Within r²SCAN ΔSCF on r²SCAN+rVV10 geometries, a surface O atom (bonded to O and 3 La; 1.4 Å below the adsorbate-free surface's top heavy atom) beside reacted F2 (split into 2 × F (on La)) on hexagonal La2O3 with a bare (0001) surface (0.83 nm⁻² coverage) (remark: its lab check passed, but had no case like this; the substrate's O line converged slowly; other products may be lower) is found to have an initial-state contribution to the O 1s core-level shift relative to the substrate peak of 2.62 eV.

An O atom (in C4H13N2O3Si; bonded to O and Si) of the adsorbed product of the step O-SiH(NMe2)2* + O3 → O-Si(NMe2)2(OOOH)* (earlier: SiH(NMe2)3 binds at O-H and loses NMe2 as HNMe2) on α-cristobalite SiO2(101) with 4.9 single silanols per nm² (coverage 0.61 per nm²) was studied in r²SCAN ΔSCF on r²SCAN+rVV10 geometries (remark: not checked against measurements; the product may have lower forms), where its initial-state (IS) contribution to the O 1s core-electron binding energy (CEBE) shift from O bound to another O atom in gaseous O3 equals -1.44 eV.

An O atom (bonded to N, and to Hf of the surface) of intact adsorbed N2O on hydroxylated monoclinic HfO2(001) surface (7.6 bridging OH/nm²) (0.95 nm⁻² coverage) was studied in r²SCAN ΔSCF on r²SCAN+rVV10 geometries (remark: not checked against measurements), where its initial-state contribution to the O 1s core-level shift relative to O bonded to N in gas-phase N2O equals 0.82 eV.